Relaxed structures from a DFT study of Mn on Si's site at the perfect 60° dislocation in Si (Fd-3m)

They can include metastable forms and reference structures, such as a clean host or a free molecule. Learned potentials proposed many of the starting structures, and made any amorphous part.

The defect in the dipole's cell (MnSi575, net moment 3 μB), relaxed in r2SCAN:
576
Lattice="18.2425 -18.9558 -1.0481 21.6862 18.9558 0.6063 0 0 15.3992" pbc="T T T"
Si 23.824 -0.407 -0.175
Si 25.961 0.442 -0.189
Si 17.628 -2.763 -0.06
Si 19.822 -16.198 0.005
Si 22.108 -15.401 0.019
Si 20.049 -6.724 0.05
Si 22.261 -5.927 0.049
Si 15.478 -3.598 0.006
Si 22.107 -3.562 -0.031
Si 24.316 -2.743 -0.011
Si 15.48 -15.431 0.062
Si 15.635 -13.08 0.131
Si 22.274 -13.033 0.069
Si 24.549 -12.27 0.111
Si 17.841 -12.25 0.085
Si 17.889 -9.891 0.104
Si 24.595 -9.876 0.108
Si 20.1 -9.086 0.08
Si 13.498 -6.833 0.142
Si 26.845 -6.65 0.122
Si 15.64 -5.951 0.085
Si 29.096 -3.304 0.14
Si 11.297 -3.179 0.14
Si 13.537 -9.151 0.171
Si 26.852 -9.075 0.167
Si 29.098 -5.758 0.185
Si 11.337 -9.881 0.338
Si 31.538 -2.633 0.347
Si 10.894 -0.93 0.329
Si 32.228 -0.323 0.442
Si 9.124 -6.142 0.478
Si 38.794 -0.422 0.506
Si 34.503 0.4 0.511
Si 6.908 -6.784 0.599
Si 9.142 -3.857 0.584
Si 34.947 2.735 0.725
Si 4.996 -2.738 0.75
Si 30.792 3.843 0.894
Si 33.022 6.77 0.876
Si 5.439 -0.405 0.965
Si 7.713 0.313 1.036
Si 1.145 0.415 0.968
Si 30.807 6.128 0.999
Si 8.404 2.622 1.132
Si 28.586 9.867 1.136
Si 29.044 0.916 1.152
Si 28.637 3.164 1.341
Si 10.845 3.291 1.343
Si 10.847 5.745 1.298
Si 26.432 6.817 1.338
Si 13.097 9.062 1.314
Si 26.383 9.135 1.304
Si 22.049 9.926 1.34
Si 24.311 13.088 1.338
Si 24.291 5.933 1.401
Si 13.101 6.635 1.364
Mn 19.812 9 1.353
Si 15.356 9.862 1.37
Si 15.395 12.257 1.367
Si 22.102 12.267 1.375
Si 17.667 13.023 1.398
Si 24.464 15.435 1.41
Si 15.616 2.712 1.502
Si 17.823 3.529 1.524
Si 24.457 3.58 1.481
Si 17.677 5.892 1.451
Si 19.911 6.612 1.547
Si 17.831 15.391 1.456
Si 20.117 16.191 1.468
Si 22.31 2.738 1.556
Si 13.973 -0.463 1.675
Si 20.54 -0.417 1.733
Si 16.114 0.378 1.667
Si 22.718 0.397 1.741
Si 27.185 -0.294 1.759
Si 18.756 -15.398 1.942
Si 18.756 -3.571 1.881
Si 25.546 -3.501 1.946
Si 14.375 -2.813 1.926
Si 20.941 -2.765 1.872
Si 16.52 -16.235 1.965
Si 18.928 -13.038 1.999
Si 21.168 -12.238 1.995
Si 21.22 -9.87 2.005
Si 16.793 -9.098 2.034
Si 23.458 -9.081 2.022
Si 16.737 -6.745 2.01
Si 23.421 -6.702 1.986
Si 18.921 -5.931 1.967
Si 25.656 -5.886 2.024
Si 12.362 -3.91 2.044
Si 27.786 -2.608 2.001
Si 14.574 -12.261 2.064
Si 14.609 -9.925 2.092
Si 27.978 -9.922 2.111
Si 30.232 -6.62 2.134
Si 12.432 -6.192 2.119
Si 32.522 -5.881 2.239
Si 10.23 -9.163 2.3
Si 32.64 -3.494 2.278
Si 34.987 -2.759 2.34
Si 31.168 0.713 2.264
Si 10.225 -6.864 2.362
Si 35.5 -0.428 2.432
Si 37.769 0.383 2.45
Si 5.856 -5.966 2.546
Si 8.122 -2.953 2.545
Si 5.934 -3.638 2.644
Si 33.954 3.616 2.667
Si 10.845 -0.901 2.774
Si 31.75 2.938 2.76
Si 34.053 5.946 2.772
Si 2.189 -0.396 2.893
Si 4.479 0.407 2.933
Si 8.567 -0.671 2.956
Si 4.953 2.744 2.992
Si 29.711 6.828 2.974
Si 29.689 9.13 3.031
Si 7.301 3.465 3.059
Si 7.422 5.856 3.093
Si 27.546 6.049 3.244
Si 9.711 6.598 3.198
Si 11.967 9.902 3.219
Si 25.277 9.931 3.213
Si 12.149 2.621 3.325
Si 14.285 5.87 3.313
Si 23.179 6.717 3.323
Si 16.483 9.056 3.306
Si 23.087 9.074 3.274
Si 18.784 12.203 3.306
Si 25.331 12.258 3.251
Si 21.015 13.029 3.319
Si 25.557 2.795 3.423
Si 14.395 3.487 3.39
Si 27.642 3.724 3.373
Si 21.026 5.832 3.43
Si 16.52 6.676 3.356
Si 18.722 9.828 3.358
Si 21.19 15.39 3.381
Si 23.433 16.223 3.365
Si 12.689 0.301 3.504
Si 18.991 2.735 3.472
Si 21.193 3.495 3.493
Si 17.22 -0.433 3.635
Si 19.383 0.39 3.63
Si 23.929 -0.397 3.69
Si 26.093 0.486 3.688
Si 22.11 -3.557 3.818
Si 17.634 -2.774 3.798
Si 24.327 -2.744 3.841
Si 19.822 -16.195 3.856
Si 15.464 -15.43 3.897
Si 22.104 -15.394 3.868
Si 22.272 -13.028 3.918
Si 17.839 -12.251 3.933
Si 20.1 -9.086 3.928
Si 20.05 -6.721 3.896
Si 15.638 -5.96 3.94
Si 22.264 -5.924 3.898
Si 15.486 -3.606 3.851
Si 11.219 -3.002 3.854
Si 15.628 -13.076 3.969
Si 24.546 -12.266 3.958
Si 17.888 -9.891 3.952
Si 24.594 -9.874 3.956
Si 13.539 -9.184 4.05
Si 26.851 -9.076 4.016
Si 13.509 -6.874 4.046
Si 26.841 -6.652 3.971
Si 29.092 -5.763 4.03
Si 29.081 -3.312 3.981
Si 11.332 -9.904 4.192
Si 31.505 -2.639 4.185
Si 32.058 -0.302 4.204
Si 9.132 -6.098 4.314
Si 34.401 0.412 4.319
Si 6.916 -6.757 4.439
Si 9.133 -3.8 4.409
Si 38.805 -0.429 4.36
Si 5.014 -2.748 4.617
Si 34.922 2.737 4.557
Si 33.01 6.744 4.733
Si 1.133 0.42 4.812
Si 30.798 3.784 4.769
Si 5.535 -0.423 4.855
Si 30.797 6.083 4.861
Si 7.88 0.289 4.974
Si 8.433 2.625 4.993
Si 28.585 9.891 4.974
Si 26.42 6.856 5.134
Si 26.374 9.166 5.118
Si 10.857 3.295 5.202
Si 10.847 5.746 5.153
Si 24.293 5.941 5.243
Si 13.098 6.632 5.216
Si 13.088 9.057 5.165
Si 15.345 9.855 5.227
Si 22.04 9.875 5.224
Si 15.398 12.247 5.215
Si 22.094 12.236 5.238
Si 17.674 13.005 5.243
Si 24.304 13.064 5.204
Si 15.611 2.719 5.349
Si 28.714 2.985 5.326
Si 24.447 3.584 5.336
Si 17.674 5.899 5.297
Si 19.89 6.684 5.313
Si 19.836 9.051 5.269
Si 17.838 15.377 5.299
Si 24.471 15.419 5.275
Si 20.118 16.185 5.315
Si 22.314 2.715 5.421
Si 17.827 3.531 5.376
Si 13.843 -0.506 5.498
Si 16.01 0.371 5.502
Si 20.552 -0.422 5.564
Si 22.725 0.383 5.572
Si 18.76 -3.576 5.736
Si 20.943 -2.767 5.723
Si 27.246 -0.32 5.682
Si 16.505 -16.231 5.807
Si 18.749 -15.401 5.79
Si 18.924 -13.041 5.849
Si 21.165 -12.241 5.846
Si 23.417 -6.707 5.837
Si 18.929 -5.934 5.818
Si 12.29 -3.74 5.808
Si 25.542 -3.511 5.8
Si 14.377 -2.815 5.763
Si 14.591 -12.274 5.919
Si 21.216 -9.873 5.855
Si 16.798 -9.097 5.885
Si 23.456 -9.086 5.873
Si 16.744 -6.743 5.861
Si 12.384 -6.065 5.935
Si 25.652 -5.893 5.876
Si 27.788 -2.639 5.86
Si 14.626 -9.949 5.951
Si 27.976 -9.918 5.961
Si 30.232 -6.614 5.982
Si 10.231 -9.146 6.139
Si 32.523 -5.872 6.082
Si 32.641 -3.48 6.116
Si 10.217 -6.843 6.201
Si 34.988 -2.758 6.177
Si 35.461 -0.418 6.238
Si 31.368 0.657 6.22
Si 37.749 0.387 6.279
Si 5.879 -5.958 6.403
Si 8.186 -2.951 6.418
Si 29.09 0.884 6.406
Si 5.982 -3.628 6.508
Si 33.996 3.628 6.528
Si 31.811 2.939 6.633
Si 34.069 5.953 6.626
Si 2.169 -0.393 6.723
Si 4.439 0.418 6.743
Si 4.952 2.749 6.833
Si 29.704 6.848 6.814
Si 8.77 -0.727 6.914
Si 7.3 3.48 6.9
Si 7.419 5.866 6.938
Si 29.69 9.148 6.868
Si 9.709 6.604 7.048
Si 27.572 3.893 7.137
Si 27.499 6.175 7.061
Si 23.139 9.082 7.14
Si 11.965 9.906 7.071
Si 25.321 9.911 7.082
Si 25.359 12.248 7.109
Si 12.152 2.591 7.183
Si 14.393 3.481 7.243
Si 14.283 5.866 7.164
Si 21.016 5.904 7.242
Si 16.517 6.681 7.205
Si 23.197 6.728 7.175
Si 16.48 9.061 7.161
Si 18.717 9.85 7.185
Si 18.772 12.219 7.173
Si 21.009 13.026 7.172
Si 21.181 15.387 7.23
Si 23.418 16.225 7.208
Si 18.997 2.741 7.322
Si 25.561 2.793 7.26
Si 21.184 3.544 7.321
Si 17.221 -0.423 7.45
Si 12.754 0.277 7.427
Si 23.828 -0.416 7.535
Si 19.398 0.394 7.46
Si 25.962 0.442 7.512
Si 17.626 -2.765 7.64
Si 19.821 -16.199 7.704
Si 22.108 -15.401 7.719
Si 22.26 -5.928 7.75
Si 15.477 -3.6 7.706
Si 22.107 -3.563 7.669
Si 24.318 -2.748 7.694
Si 15.48 -15.429 7.759
Si 15.634 -13.079 7.83
Si 22.274 -13.033 7.769
Si 24.548 -12.27 7.811
Si 17.841 -12.249 7.784
Si 17.888 -9.89 7.803
Si 24.595 -9.876 7.808
Si 20.1 -9.087 7.78
Si 13.497 -6.833 7.841
Si 20.048 -6.724 7.75
Si 26.845 -6.649 7.821
Si 15.639 -5.952 7.784
Si 29.096 -3.304 7.838
Si 11.298 -3.18 7.84
Si 13.535 -9.151 7.869
Si 26.852 -9.075 7.867
Si 29.098 -5.758 7.883
Si 11.334 -9.88 8.036
Si 31.538 -2.632 8.043
Si 10.893 -0.932 8.03
Si 32.228 -0.322 8.139
Si 9.126 -6.142 8.177
Si 38.793 -0.422 8.204
Si 34.501 0.406 8.202
Si 6.911 -6.783 8.298
Si 9.143 -3.857 8.284
Si 34.946 2.739 8.419
Si 4.99 -2.745 8.45
Si 30.792 3.843 8.594
Si 33.021 6.77 8.576
Si 5.435 -0.41 8.664
Si 7.71 0.31 8.735
Si 1.145 0.414 8.667
Si 30.806 6.129 8.699
Si 8.402 2.62 8.832
Si 28.594 9.867 8.835
Si 29.045 0.917 8.851
Si 28.638 3.165 9.041
Si 10.843 3.289 9.043
Si 10.843 5.743 8.998
Si 26.434 6.819 9.039
Si 13.088 9.06 9.015
Si 26.396 9.137 9.002
Si 24.301 13.069 9.042
Si 17.678 5.91 9.144
Si 24.293 5.936 9.101
Si 13.096 6.633 9.065
Si 19.838 9.07 9.103
Si 15.344 9.861 9.074
Si 22.046 9.878 9.07
Si 22.095 12.238 9.087
Si 15.392 12.256 9.066
Si 17.666 13.022 9.098
Si 24.457 15.421 9.112
Si 15.624 2.724 9.201
Si 17.832 3.544 9.224
Si 24.459 3.583 9.18
Si 19.889 6.706 9.155
Si 17.831 15.392 9.152
Si 20.117 16.191 9.166
Si 22.311 2.745 9.262
Si 13.976 -0.459 9.375
Si 20.54 -0.416 9.433
Si 16.115 0.386 9.366
Si 22.717 0.402 9.446
Si 27.186 -0.293 9.459
Si 18.756 -15.396 9.641
Si 18.756 -3.57 9.582
Si 25.548 -3.502 9.649
Si 14.376 -2.809 9.626
Si 20.941 -2.763 9.572
Si 16.519 -16.232 9.663
Si 18.928 -13.037 9.698
Si 21.168 -12.237 9.695
Si 21.22 -9.87 9.705
Si 16.792 -9.098 9.734
Si 23.458 -9.081 9.723
Si 16.736 -6.745 9.71
Si 23.421 -6.702 9.686
Si 18.921 -5.93 9.667
Si 25.657 -5.886 9.725
Si 12.364 -3.908 9.745
Si 27.787 -2.608 9.701
Si 14.573 -12.261 9.764
Si 14.607 -9.925 9.791
Si 27.976 -9.922 9.811
Si 30.23 -6.619 9.833
Si 12.434 -6.19 9.82
Si 32.518 -5.878 9.938
Si 10.234 -9.163 10.001
Si 32.637 -3.49 9.975
Si 34.98 -2.742 10.028
Si 31.169 0.713 9.963
Si 10.228 -6.863 10.062
Si 35.496 -0.416 10.123
Si 37.768 0.388 10.146
Si 5.865 -5.961 10.246
Si 8.126 -2.95 10.244
Si 5.939 -3.635 10.344
Si 33.954 3.615 10.365
Si 10.847 -0.898 10.475
Si 31.751 2.938 10.46
Si 34.053 5.945 10.471
Si 2.19 -0.395 10.592
Si 4.479 0.407 10.633
Si 8.569 -0.668 10.656
Si 4.954 2.744 10.691
Si 29.713 6.828 10.675
Si 29.696 9.131 10.731
Si 7.301 3.466 10.759
Si 7.422 5.857 10.793
Si 27.547 6.05 10.945
Si 9.712 6.598 10.9
Si 11.964 9.903 10.921
Si 25.308 9.938 10.92
Si 12.152 2.625 11.024
Si 14.29 5.878 11.012
Si 23.188 6.73 11.026
Si 16.485 9.074 11.01
Si 23.137 9.085 10.987
Si 18.722 9.865 11.016
Si 18.773 12.235 11.023
Si 25.345 12.264 10.952
Si 21.014 13.034 11.02
Si 25.557 2.797 11.123
Si 14.399 3.494 11.089
Si 27.644 3.725 11.073
Si 21.004 5.921 11.094
Si 16.524 6.693 11.055
Si 21.19 15.395 11.081
Si 23.434 16.224 11.065
Si 12.691 0.305 11.203
Si 18.994 2.748 11.171
Si 21.176 3.561 11.166
Si 17.223 -0.424 11.334
Si 19.387 0.4 11.329
Si 23.928 -0.393 11.391
Si 26.094 0.488 11.388
Si 22.111 -3.556 11.517
Si 17.635 -2.768 11.497
Si 24.327 -2.741 11.542
Si 19.822 -16.193 11.555
Si 15.465 -15.43 11.597
Si 22.105 -15.392 11.568
Si 22.272 -13.027 11.618
Si 17.839 -12.251 11.632
Si 20.1 -9.085 11.628
Si 20.05 -6.721 11.596
Si 15.639 -5.957 11.64
Si 22.264 -5.923 11.597
Si 15.488 -3.603 11.551
Si 11.221 -2.999 11.554
Si 15.628 -13.076 11.669
Si 24.547 -12.266 11.658
Si 17.887 -9.891 11.652
Si 24.594 -9.874 11.656
Si 26.851 -9.077 11.717
Si 13.511 -6.873 11.747
Si 26.842 -6.653 11.671
Si 29.092 -5.762 11.73
Si 29.082 -3.312 11.681
Si 13.54 -9.183 11.751
Si 11.334 -9.905 11.894
Si 31.505 -2.638 11.885
Si 32.058 -0.301 11.904
Si 9.136 -6.096 12.015
Si 34.402 0.412 12.019
Si 6.922 -6.755 12.139
Si 9.136 -3.798 12.108
Si 38.805 -0.421 12.057
Si 5.017 -2.744 12.316
Si 34.922 2.737 12.257
Si 33.012 6.743 12.434
Si 1.134 0.424 12.511
Si 30.8 3.784 12.469
Si 5.537 -0.42 12.555
Si 30.798 6.083 12.562
Si 7.882 0.291 12.673
Si 8.436 2.627 12.693
Si 28.599 9.892 12.679
Si 26.42 6.859 12.835
Si 26.393 9.169 12.82
Si 10.86 3.299 12.902
Si 10.853 5.75 12.853
Si 24.29 5.945 12.948
Si 13.105 6.639 12.918
Si 13.094 9.064 12.866
Si 19.834 9.09 12.945
Si 15.35 9.865 12.928
Si 22.047 9.886 12.914
Si 22.1 12.247 12.937
Si 15.394 12.26 12.916
Si 17.655 13.059 12.929
Si 24.309 13.07 12.901
Si 15.615 2.726 13.048
Si 28.715 2.985 13.027
Si 24.446 3.588 13.035
Si 17.678 5.913 12.996
Si 19.885 6.722 13.018
Si 17.828 15.413 12.99
Si 24.474 15.424 12.975
Si 20.116 16.197 13.011
Si 22.301 2.751 13.101
Si 17.83 3.543 13.075
Si 13.845 -0.502 13.198
Si 16.012 0.377 13.201
Si 20.553 -0.416 13.262
Si 22.716 0.407 13.259
Si 18.762 -3.573 13.434
Si 20.945 -2.763 13.421
Si 27.247 -0.32 13.382
Si 16.505 -16.231 13.507
Si 18.749 -15.401 13.49
Si 18.924 -13.041 13.549
Si 21.165 -12.241 13.546
Si 23.417 -6.706 13.537
Si 18.93 -5.931 13.518
Si 12.291 -3.739 13.508
Si 25.542 -3.511 13.499
Si 14.378 -2.812 13.463
Si 14.592 -12.275 13.62
Si 21.216 -9.873 13.555
Si 16.799 -9.096 13.585
Si 23.456 -9.086 13.573
Si 16.746 -6.742 13.561
Si 12.385 -6.064 13.636
Si 25.653 -5.893 13.576
Si 27.789 -2.639 13.56
Si 14.627 -9.95 13.652
Si 27.979 -9.917 13.661
Si 30.232 -6.613 13.683
Si 10.235 -9.145 13.842
Si 32.52 -5.869 13.785
Si 32.639 -3.477 13.819
Si 10.218 -6.843 13.902
Si 34.985 -2.752 13.882
Si 35.46 -0.415 13.942
Si 31.369 0.656 13.921
Si 37.749 0.388 13.98
Si 5.882 -5.956 14.101
Si 8.187 -2.949 14.117
Si 29.091 0.884 14.106
Si 5.983 -3.626 14.207
Si 33.998 3.624 14.231
Si 31.812 2.938 14.333
Si 34.071 5.95 14.327
Si 2.171 -0.385 14.422
Si 4.441 0.421 14.443
Si 4.953 2.751 14.533
Si 29.704 6.849 14.514
Si 8.771 -0.725 14.613
Si 7.301 3.481 14.599
Si 7.421 5.867 14.638
Si 29.695 9.149 14.573
Si 9.712 6.606 14.748
Si 27.571 3.893 14.836
Si 27.498 6.175 14.76
Si 23.136 9.085 14.83
Si 11.968 9.907 14.77
Si 25.325 9.915 14.777
Si 18.732 9.955 14.832
Si 18.759 12.289 14.841
Si 25.361 12.252 14.807
Si 12.156 2.596 14.882
Si 14.398 3.487 14.943
Si 14.299 5.877 14.866
Si 16.538 6.701 14.91
Si 23.189 6.731 14.88
Si 16.512 9.086 14.859
Si 21.009 13.051 14.861
Si 21.185 15.405 14.925
Si 23.421 16.236 14.906
Si 18.996 2.747 15.021
Si 25.559 2.793 14.96
Si 21.18 3.555 15.016
Si 21.002 5.924 14.956
Si 17.223 -0.42 15.148
Si 12.755 0.28 15.126
Si 19.4 0.398 15.159
